Task: estimate the HSE06+D3(BJ) result for Hf2ZrS6 (space group P-31m).
Answer: calculated energy gap 1.77 eV

Task: estimate the GW (G0W0 from r2SCAN) result for AlAs<sub>4</sub>Ca<sub>3</sub>Ga (space group C2).
Answer: calculated energy gap 1.80 eV

Q: What does HSE06 give for pyrochlore lutetium titanate (at p = 3 GPa)?
A: The calculated energy gap is 4.33 eV.

Task: estimate the LDA result for 1T-Li<sub>2</sub>NiO<sub>2</sub>.
Answer: calculated energy gap 0.86 eV

Q: What does GGA-PBEsol give for BiLi<sub>2</sub>O<sub>6</sub>Ta (space group R3) ((0001) plane strained biaxially by +1.5%)?
A: The calculated energy gap is 1.59 eV.

Q: What does OFR2 give for CSi<sub>4</sub>Sn (space group Imm2) (at p = 12 GPa)?
A: The calculated energy gap is 0.00 eV.

Q: What does r²SCAN give for LaRhH6 (space group R-3m)?
A: The calculated energy gap is 2.26 eV.

Task: estimate the HSE06 result for CrHf<sub>2</sub>N (space group P6<sub>3</sub>/mmc) (remark: not the ground state).
Answer: calculated energy gap 0.00 eV

Task: estimate the AM05 result for CsLi<sub>2</sub>RbTe<sub>2</sub> (space group P4mm).
Answer: calculated energy gap 2.36 eV

Task: estimate the HSE06 result for Cu2CdSnS2Se2 (space group C2).
Answer: calculated energy gap 0.95 eV

Q: What does HSE06 give for BVO (BiVO<sub>4</sub>) (space group C2/m) (at the lattice parameters of InVO<sub>4</sub>)?
A: The calculated energy gap is 3.09 eV.

Task: estimate the HSE03 result for PTaTi (space group Pmmn).
Answer: calculated energy gap 0.00 eV

Q: What does GGA-PBEsol give for RbAlSiO4 (space group I-4)?
A: The calculated energy gap is 4.58 eV.

Task: estimate the HSE06 result for Hg<sub>4</sub>STe<sub>4</sub>Zn (space group Cm).
Answer: calculated energy gap 0.22 eV

Q: What does revTPSS give for AlIn<sub>2</sub>N<sub>5</sub>Sc<sub>2</sub> (space group R-3m)?
A: The calculated energy gap is 1.43 eV.

Task: estimate the DSH+SOC result for As<sub>4</sub>BeCdGe<sub>2</sub> (space group I-4) (-1% strain applied along the [001] axis).
Answer: calculated energy gap 0.93 eV